{"formula": "B2 RuGa", "sg": "Pm-3m", "xc": "DFT (r2SCAN)", "minimum anti-site pair energy [eV]": 1.49}
{"formula": "VNi", "sg": "I4_1/amd", "xc": "DFT (r2SCAN)", "minimum anti-site pair energy [eV]": 0.13}
{"formula": "BaBi2O4", "sg": "C2/m", "xc": "DFT (r2SCAN)", "minimum anti-site pair energy [eV]": 1.25}
{"formula": "delafossite silver gallium oxide", "sg": "R-3m", "case": "elements: metals", "xc": "r2SCANh", "minimum anti-site pair energy [eV]": 5.84}
{"formula": "Ru2Zn2B", "sg": "Cmcm", "xc": "DFT (r2SCAN)", "minimum anti-site pair energy [eV]": 0.25}
{"formula": "Y2Ir2Al", "sg": "Immm", "case": "elements: metals", "xc": "DFT (LDA)", "minimum anti-site pair energy [eV]": 1.90}
{"formula": "Cu2CdSiSeS3", "sg": "Cm", "xc": "DFT (r2SCAN)", "minimum anti-site pair energy [eV]": 0.43}
{"formula": "CuGeAsSe", "sg": "Pca2_1", "case": "elements: metals", "xc": "DFT (r2SCAN)", "minimum anti-site pair energy [eV]": 0.94}
{"formula": "marcasite-type nickel diantimonide", "xc": "DFT (r2SCAN)", "remark": "another defect is cheaper", "minimum anti-site pair energy [eV]": 3.50}
{"formula": "RbZnP", "sg": "P6_3/mmc", "xc": "DFT (r2SCAN)", "minimum anti-site pair energy [eV]": 3.86}
{"formula": "Sr4GaSb", "sg": "Pnma", "xc": "r2SCAN+rVV10", "minimum anti-site pair energy [eV]": 0.57}
{"formula": "A15 Mo3Pt", "sg": "Pm-3n", "xc": "DFT (r2SCAN)", "minimum anti-site pair energy [eV]": 0.60}
{"formula": "Ta6Fe7", "sg": "R-3m", "xc": "DFT (r2SCAN)", "minimum anti-site pair energy [eV]": 0.50}
{"formula": "MgNiSi2", "sg": "P21/m", "xc": "DFT (r2SCAN)", "minimum anti-site pair energy [eV]": 1.23}
{"formula": "Fe5GaGe2", "sg": "I4/mmm", "xc": "DFT (r2SCAN)", "minimum anti-site pair energy [eV]": -0.05}
{"formula": "LaPtIn", "sg": "P-62m", "xc": "DFT (r2SCAN)", "minimum anti-site pair energy [eV]": 1.60}